Calculated properties

LAK on r2SCAN geometries run on InGaZnO₄ (amorphous, low density, 4.75 g/cm³), O atom (bonded to 2 Ga and 1 Zn at 1.81 to 1.93 Å), defect-free, quenched sample 1 (remark: such values missed their lab check; a learned potential made the glass) finished: ¹⁷O quadrupole coupling constant (C_Q) = 4.74 MHz